At the r²SCAN level, tetragonal K4IO5 (I4, #79) shows a mean atomic volume of 18 Å3/atom.

At the r²SCAN level, tetragonal Zn2AgCo (P4/mmm, #123) shows an imaginary part of the dielectric constant due to interband transitions at 3 eV of 9.0 and an imaginary part of the dielectric constant due to interband transitions at 5 eV of 8.0.

According to r²SCAN, tetragonal Rh5Hf4Sc (P4/mmm, #123) has a ρλ figure of merit along the worst transport axis of 8.95 ×10⁻¹⁶ Ω m².

At the r²SCAN level, monoclinic AuCa6N3 (P21/m, #11) shows an Au 5d orbital occupancy per atom of 9.9, an Au 5d-band center vs. EF (occupied states) of -4.40 eV, a N 2p orbital occupancy per atom of 4.9 and a N 2p-band center vs. EF (occupied states) of -2.28 eV.